According to r2SCAN+rVV10, Cr(CO)6/α-cristobalite SiO2(101), surface groups: 2.4 OSiMe3 nm⁻² + 2.4 OH nm⁻² (adsorbed as the whole molecule, 0.61 per square nanometre) (remark: one of several forms of this termination) has a substrate deformation energy E_def,sub of 0.02 eV, an E(adsorbate in adsorbed geometry) − E(relaxed free adsorbate) of 0.01 eV, an interaction energy of the deformed adsorbate and surface of -0.50 eV and a dispersion component of the adsorption energy from the nonlocal correlation functional of -0.36 eV.
According to r2SCAN+rVV10, SiH2I2 adsorbed on Si(100)-(2×1), with one H on each dimer atom (coverage 0.85 per nm², intact) has a substrate deformation energy E_def,sub of 0.01 eV, an E(adsorbate in adsorbed geometry) − E(relaxed free adsorbate) of 0.00 eV, an interaction energy of the deformed adsorbate and surface of -0.38 eV, a dispersion component of the adsorption energy from the nonlocal correlation functional of -0.30 eV, a change in vibrational zero-point energy (ZPE) due to adsorption of 0.01 eV and a highest harmonic wavenumber of the adsorbate of 2254 cm^-1.